Calculated properties

Task: estimate the PBEsol result for SrBi2O6 (P-31m) (uniaxial strain ε = +1% along [11-20]).
Answer: threshold energy for strong absorption (10 per micrometer) 2.429 eV, reflectance at 589 nm 20.12 %, refractive index at a wavelength of 589 nm 2.590, imaginary part of the refractive index at 589 nm 0.284, refractive index at a wavelength of 193 nm 2.369 and imaginary part of the refractive index at 193 nm 0.676

Task: estimate the MACE-MPA-0 (machine-learned potential) result for Cu2HgSiO4 (Pmn21) (-2.25% uniaxial strain along [010]).
Answer: atomic volume 12.5 Å3/atom

Q: What does HSE12 give for Sr2In (P-62m)?
A: The lowest zone-center optical phonon frequency (negative if imaginary) is 40.48 cm⁻¹.

Task: estimate the r2SCAN result for MoCr5 (Cmmm).
Answer: density of electronic states g(E) within roughly 0.2 eV on either side of the Fermi level 0.605 states/eV per atom

Q: What does PET-OMat-S (machine-learned potential) give for Y2Ni6AlTl3 (C2/m) (+3% (100) biaxial strain, out-of-plane dimension fixed)?
A: The E(ε) − E(0) is 20.09 meV per atom and the average of the two in-plane principal stresses (tension taken as positive) is 5.598 GPa.

Task: estimate the PBEsol result for NbAu7 (Fm-3m) (remark: without LO-TO splitting).
Answer: highest phonon wavenumber at q = 0 (without LO–TO splitting) 160 cm⁻¹

Q: What does TASK give for In3S4 (Fd-3m) (biaxially strained by -2% in the (001) plane)?
A: The density of electronic states g(E) within roughly 0.4 eV on either side of the Fermi level is 0.333 states/eV per atom.

Q: What does PBEsol give for Al4Se4TeS (Pmm2) (biaxially strained by +1.5% in the (100) plane)?
A: The average electron effective mass is 0.28 m_0.